Calculated properties

crystal, symmetry, system, theory, remark, result
V5W2Cr, I4/mmm, "(100) surface, 10.6 Å film", DFT (PBEsol), -, work function 4.89 eV
AgCu, P4/nmm, "(100) surface, 5.7 Å film", DFT (PBEsol), doubtful, work function 4.41 eV
CuAl2-type NiTa2, -, "(100) surface, film 6.2 angstroms in thickness", HSE06 hybrid DFT, -, work function 3.47 eV
Mo7TaNb, No. 42, -, SevenNet-l3i5 (machine-learned potential), -, volume 16.4 Å³/atom
BiCu3Se4, No. 31, "cadmium replacing copper (site 1 of 2), substitution level 1/12", r²SCAN+rVV10, -, substitution energy -0.72 eV
NbCu3SeTe3, No. 160, "bismuth replacing selenium, substitution level 1/4", DFT (PBEsol), -, substitution energy 2.16 eV
Ir3MoTi4, No. 139, "neutral vacancy on the titanium sublattice, supercell of 32 atoms", r2SCAN meta-GGA, -, mean outward shift of the defect site's first shell of neighbours -0.020 Å; largest shift of a host atom 0.110 Å
Al4InN2P3, No. 160, -, r2SCAN meta-GGA, -, lattice constant a 3.649 Å; lattice constant c 44.87 Å
BiPt2Y2, No. 127, "(100) surface, film 11.8 angstroms in thickness", r²SCAN+SOC, -, work function 3.37 eV
Zr2HfCN2, No. 139, -, r2SCAN meta-GGA, -, lattice constant a 3.252 Å; lattice constant c 13.86 Å; density 9.082 g/cm³; mean distance to the nearest neighbour 2.288 Å; shortest distance between two atoms 2.276 Å
Cu3Ge, No. 194, "neutral copper-on-germanium antisite, copper-rich, 24 atoms/cell", HSE06 hybrid DFT, doubtful: it includes the strain energy of another functional's geometry, formation energy -0.09 eV
FeSeS, No. 14, "neutral selenium-on-sulfur antisite, supercell of 24 atoms", HSE06 hybrid DFT, -, mean outward shift of the defect site's first shell of neighbours 0.053 Å; largest shift of a host atom 0.074 Å
CsCl-type TlLa, No. 221, "(110) surface, film 13.9 angstroms in thickness", PET-OMAD-S (machine-learned potential), -, surface energy 0.60 J/m2
CaBi2O6, P-31m, "Y substituting for Ca, 1 in 6", HSE06 hybrid DFT, -, calculated widest gap near the Fermi level 2.568 eV; calculated gap between filled and empty levels 0.000 eV
Bi2Ti6N, No. 164, -, HSE06 hybrid DFT, -, calculated band gap 0.00 eV
Cu4YCa2Ge4, No. 12, -, SOGGA11, -, density of states within about 0.4 eV of the Fermi level 0.408 states/eV per atom
Zr3TiN4, C2/m, -, HSE12s, -, density of states within about 0.4 eV of the Fermi level 0.310 states/eV per atom
V2CaSr2O7, No. 38, -, r2SCAN meta-GGA, -, density of states within about 0.4 eV of the Fermi level 0.304 states/eV per atom
CdLiPSe4, No. 82, "(100) surface, film 6.2 angstroms in thickness", r²SCAN+D3(BJ), -, calculated band gap 2.45 eV
4H-SnS2, -, "scandium replacing tin, substitution level 1/8", r²SCAN+D3(BJ), -, substitution energy -2.51 eV
BaPbTiSnO6, Pmmm, -, DFT (PBEsol), -, hole mass (harmonic mean over directions) 0.612 m_e; highest zone-centre vibration of the computed cell 749.9 cm⁻¹
AlWTa2, No. 123, "(110) surface, film 4.7 angstroms in thickness", HSE06 hybrid DFT, -, calculated band gap 0.00 eV
ZnAu3Y4, No. 123, "(110) surface, film 10.1 angstroms in thickness", r²SCAN+SOC, -, work function 3.45 eV
Mo2WVSi8, No. 35, "(010) surface, film 3.9 angstroms in thickness", PBEsol+DMFT, -, largest lasting moment of a d shell in the paramagnet 0.550 μB; largest instantaneous moment of a d shell 1.929 μB; mass enhancement of the quasiparticles 1.127